| Crystal | Symmetry | Functional | net spin moment [μB per atom] |
|---|---|---|---|
| ZnMoF6 | #148 | r²SCAN | 0.25 |